Simulation summary

With r2SCAN+rVV10 with HSE06 band edges, we obtain for NiAl(110) in contact with TiO2-terminated cubic perovskite-type SrTiO3(001) a Schottky barrier height for electrons of 0.20 eV.

Calculations on amorphous Sc0.8Hf0.2O0.97N0.42 on 4H-SiC with r2SCAN with hybrid band edges (remark: a learned potential made the glass; this method failed a lab check: barrier for electrons) yield a conduction-band offset ΔEc (barrier for electrons) of 0.025 eV.